Simulation summary

BaPd2Sn in P63/mmc; r2SCAN; decomposition energy ΔE_d (compound minus competing phases) 25 meV per atom; DOS at the Fermi level 0.58 per eV per atom
FeCr(PO4)2 in C2/m, monoclinic; r²SCAN+U; mass density 3.90 g/cc; decomposition energy ΔE_d (compound minus competing phases) 4 meV per atom